Computed values

Crystal & System & Method & Remark & Core-level O 1s binding energy (from the vacuum level of the adsorbate-free surface, calibrated to one measured line) [eV] & Core-level O 1s binding-energy shift (relative to the substrate's own line) [eV] \\
\hline
amorphous SiO2 with 4.1 OH per nm² & surface O atom (bonded to Si, and to Hf of the adsorbate; level with the adsorbate-free surface's top heavy atom) beside the adsorbed product of the step O-H* + HfCl4 → O-HfCl3* + HCl, coverage 0.69 per nm² & PBEsol ΔSCF on r2SCAN+rVV10 geometries & its lab check passed, but had no case like this; one small patch, and a learned potential made the glass; the surface is metastable, as it has a lower form; the product may have lower forms & 537.16 & -1.00 \\